compound  symmetry  system  functional  remark  result  expt.
orthorhombic AuAsF4  Cmmm, #65  -  PET-MAD-S 1.6 (machine-learned potential)  -  wavenumber of the lowest-lying optical phonon at the Brillouin zone centre (negative if imaginary) -278.6 cm^-1  -
1T-NbSe2  P-3m1  -  GFN1-xTB (tight binding)  -  wavenumber of the lowest-lying optical phonon at the Brillouin zone centre (negative if imaginary) 102.3 cm^-1  -
delta-GaSe  P6_3mc, #186  -2.4% isotropic strain within the (0001) plane  PBE+D3(BJ)  -  wavenumber of the lowest-lying optical phonon at the Brillouin zone centre (negative if imaginary) 12.80 cm^-1; mean clamped-ion dielectric constant 7.795; direction-averaged n(0) 2.792  unstrained GaSe (phase not stated): electronic permittivity = 6.55, refractive index = 2.94 (at 589 nm)
Cu2In2S3Se  C2  +1% uniaxial strain along [010]  PET-OMAD-S+D3(BJ) (machine-learned potential)  -  wavenumber of the lowest-lying optical phonon at the Brillouin zone centre (negative if imaginary) 57.51 cm^-1  -
hexagonal VCsBr3  P6_3/mmc, #194  biaxially strained by +4.5% in the (10-10) plane, cell otherwise fixed  SevenNet-l3i5 (machine-learned potential)  not the ground state  wavenumber of the lowest-lying optical phonon at the Brillouin zone centre (negative if imaginary) 16.09 cm^-1  -
hexagonal K3Cl2Br  P-6m2, #187  -  DFT-PBE  -  wavenumber of the lowest-lying optical phonon at the Brillouin zone centre (negative if imaginary) 52.01 cm^-1  -
CuPt-type In0.5Ga0.5P  -  -  GFN1-xTB (tight binding)  -  wavenumber of the lowest-lying optical phonon at the Brillouin zone centre (negative if imaginary) 53.63 cm^-1  -
InGa2N3  I-4m2  -2% uniaxial strain along [001]  PET-OMat-S (machine-learned potential)  -  wavenumber of the lowest-lying optical phonon at the Brillouin zone centre (negative if imaginary) 126.3 cm^-1  -
rhombohedral BiCo3InS2  R-3m, #166  -  MACE-MPA-0 (machine-learned potential)  -  wavenumber of the lowest-lying optical phonon at the Brillouin zone centre (negative if imaginary) 68.31 cm^-1  -
L21 SnFeRu2  -  -  SevenNet-l3i5 (machine-learned potential)  -  wavenumber of the lowest-lying optical phonon at the Brillouin zone centre (negative if imaginary) 125.8 cm^-1  -
cubic ordered AlSb0.25P0.75  P-43m, #215  -1% [001] uniaxial strain  MACE-MPA-0+D3(BJ) (machine-learned potential)  -  wavenumber of the lowest-lying optical phonon at the Brillouin zone centre (negative if imaginary) 96.57 cm^-1  -
orthorhombic AlCuAg2  Pmm2, #25  -  PET-MAD-S 1.6 (machine-learned potential)  -  wavenumber of the lowest-lying optical phonon at the Brillouin zone centre (negative if imaginary) 82.29 cm^-1  -
SiSn  P63mc  -  GFN1-xTB (tight binding)  -  wavenumber of the lowest-lying optical phonon at the Brillouin zone centre (negative if imaginary) 25.03 cm^-1  -
wurtzite MgTe  -  +0.5% isotropic strain within the (0001) plane  DFT-PBE  -  wavenumber of the lowest-lying optical phonon at the Brillouin zone centre (negative if imaginary) 39.97 cm^-1; mean clamped-ion dielectric constant 5.540; direction-averaged n(0) 2.354; optical birefringence (extraordinary minus ordinary) 0.024  -
hexagonal close-packed Zn  -  +2% [0001] uniaxial strain, lateral dimensions fixed  PET-OMat-S (machine-learned potential)  -  wavenumber of the lowest-lying optical phonon at the Brillouin zone centre (negative if imaginary) 54.94 cm^-1  -
monoclinic ZnHgCdTe3  Cm, #8  -  PET-OMAD-S (machine-learned potential)  -  wavenumber of the lowest-lying optical phonon at the Brillouin zone centre (negative if imaginary) 26.70 cm^-1  -
WO3  Pm-3m  -  PET-OMAD-S (machine-learned potential)  -  wavenumber of the lowest-lying optical phonon at the Brillouin zone centre (negative if imaginary) -192.9 cm^-1  -
orthorhombic Sn8AuPd  C222, #21  -  PET-OMat-S (machine-learned potential)  -  wavenumber of the lowest-lying optical phonon at the Brillouin zone centre (negative if imaginary) 34.50 cm^-1  -
wurtzite LiCl  -  +1.6% [0001] uniaxial strain  DFT-PBE  -  wavenumber of the lowest-lying optical phonon at the Brillouin zone centre (negative if imaginary) 71.70 cm^-1; mean clamped-ion dielectric constant 2.451  unstrained LiCl (Fm-3m): electronic permittivity = 2.75 (optical)
tetragonal ZnPdTi2  P4/mmm, #123  -3% isotropic strain within the (001) plane  PET-OMAD-S (machine-learned potential)  -  wavenumber of the lowest-lying optical phonon at the Brillouin zone centre (negative if imaginary) 121.9 cm^-1  -
lonsdaleite Ge  -  -2.4% isotropic strain within the (0001) plane  GFN1-xTB (tight binding)  -  wavenumber of the lowest-lying optical phonon at the Brillouin zone centre (negative if imaginary) 46.02 cm^-1  -
tetragonal PtCoFe6  P4/mmm, #123  -  DFT-PBEsol  -  wavenumber of the lowest-lying optical phonon at the Brillouin zone centre (negative if imaginary) 130.8 cm^-1  -
tetragonal Ru2CrTiN2  P4mm, #99  -  PET-OMat-S (machine-learned potential)  -  wavenumber of the lowest-lying optical phonon at the Brillouin zone centre (negative if imaginary) -208.5 cm^-1  -
tetragonal ordered Si0.75Sn0.25  P-4m2, #115  -  DFT (LDA)  -  wavenumber of the lowest-lying optical phonon at the Brillouin zone centre (negative if imaginary) 89.91 cm^-1  -
tetragonal Pb2Ba3O7  I4/mmm, #139  -  PET-OMat-S (machine-learned potential)  -  wavenumber of the lowest-lying optical phonon at the Brillouin zone centre (negative if imaginary) 43.99 cm^-1  -
trigonal Nb2MgSr3O9  P-3m1, #164  -  SevenNet-l3i5 (machine-learned potential)  -  wavenumber of the lowest-lying optical phonon at the Brillouin zone centre (negative if imaginary) -70.52 cm^-1  -
trigonal ordered Ge0.625Si0.375  P3m1, #156  -  PET-OMat-S (machine-learned potential)  -  wavenumber of the lowest-lying optical phonon at the Brillouin zone centre (negative if imaginary) 53.66 cm^-1  -
rhombohedral AgNaClBr  R3m, #160  -1.5% isotropic strain within the (0001) plane  DFT-PBEsol  -  wavenumber of the lowest-lying optical phonon at the Brillouin zone centre (negative if imaginary) 75.71 cm^-1; mean clamped-ion dielectric constant 3.884  -
tetragonal ZrHfAs3Se  P4mm, #99  -  DFT (LDA)  -  wavenumber of the lowest-lying optical phonon at the Brillouin zone centre (negative if imaginary) 94.84 cm^-1  -
orthorhombic ordered Sn0.5Ge0.25Si0.25  Pmm2, #25  -  DFT (LDA)  -  wavenumber of the lowest-lying optical phonon at the Brillouin zone centre (negative if imaginary) 49.28 cm^-1  -
trigonal AlBaSiH  P3m1, #156  -1.6% isotropic strain within the (0001) plane  DFT-PBEsol  -  wavenumber of the lowest-lying optical phonon at the Brillouin zone centre (negative if imaginary) 145.7 cm^-1  -
SiGe  R-3m  -1.5% biaxial strain in the (11-20) plane, other dimensions held  MACE-MPA-0 (machine-learned potential)  -  wavenumber of the lowest-lying optical phonon at the Brillouin zone centre (negative if imaginary) 80.89 cm^-1  -